Computed values

At the RPBE//rev-vdW-DF2 level, CH$_{2}$CHCH$_{2}$ adlayer on Al-terminated NiAl(100) (slab cell with a surface area of 1.0 nm²) (remark: not checked against measurements) shows an adsorbate formation energy averaged over the layer, 1.0 nm⁻², with chemical potentials set by CH$_{4}$(g) and H$_{2}$(g) of 2.30 eV, an adsorbate formation energy averaged over the layer, 2.0 nm⁻², with chemical potentials set by CH$_{4}$(g) and H$_{2}$(g) of 2.40 eV, an adsorbate formation energy averaged over the layer, 3.0 nm⁻², with chemical potentials set by CH$_{4}$(g) and H$_{2}$(g) of 2.50 eV, an adsorbate formation energy averaged over the layer, 4.0 nm⁻², with chemical potentials set by CH$_{4}$(g) and H$_{2}$(g) of 2.70 eV, an adsorbate formation energy averaged over the layer, 5.0 nm⁻², with chemical potentials set by CH$_{4}$(g) and H$_{2}$(g) of 3.13 eV and an adsorbate formation energy averaged over the layer, 6.0 nm⁻², with chemical potentials set by CH$_{4}$(g) and H$_{2}$(g) of 3.43 eV. At the r2SCAN+rVV10//rev-vdW-DF2 level, an adlayer of Me-amd on Al/Cu-terminated θ-CuAl2(101) (1.41 nm² cell, Me-amd: N,N'-dimethylacetamidinate) (remark: not checked against measurements; the surface itself rearranges; may be far too high, as forms that rebuild the surface were set aside) shows an adlayer formation energy per adsorbate at 5.0 nm⁻², from CH$_{4}$(g), NH$_{3}$(g) and H$_{2}$(g) of 4.81 eV.